First-principles data

[r2SCAN meta-GGA] CoNiCuAl2 intermetallic [No. 156], P = 3 GPa: unit-cell parameter a = 3.899 Å, c lattice constant = 4.824 Å, theoretical density = 6.148 g cm⁻³, nearest-neighbor distance averaged over all atoms = 2.362 Å
[PET-OMat-S (machine-learned potential)] CoPt6Sn [P4/mmm], +2% biaxial strain in the (001) plane: strain energy per atom = 6.460 meV/atom, mean in-plane stress (negative in compression) = 3.204 GPa
[SevenNet-0 (machine-learned potential)] PbCoF4 (lead cobalt fluoride) [No. 12]: isotropic shear modulus μ (Hill approximation) = 18.43 GPa, polycrystalline Young's modulus (Hill) = 47.27 GPa, Poisson's ratio ν_H in the Hill approximation = 0.282, longitudinal wave speed c_L in a polycrystal = 3.194 km s⁻¹, transverse acoustic velocity v_T in polycrystalline form = 1.760 km s⁻¹, elastic Debye temperature θ_D = 232.2 K
[LDA (VWN)] VSe (vanadium selenide) [No. 194], +2.4% axial strain in the [1-100] direction (remark: not the ground state): electronic density of states near the Fermi level (within about 0.2 eV) = 1.166 states/eV per atom, Fermi velocity averaged over the Fermi surface = 2.091 10⁵ m/s, spin polarisation near the Fermi level = 62.75 %, maximum local spin moment = 2.152 Bohr magnetons